DFT results

Crystal	Functional	Remark	Activation energy (E_a) relative to the adsorbed reactant state [eV]
scission of surface-bound Mo(PF)F2 into surface-bound MoF2 and PF on Mo(110)	r2SCAN+rVV10//rev-vdW-DF2	the same calculation in rev-vdW-DF2 missed its lab check	0.40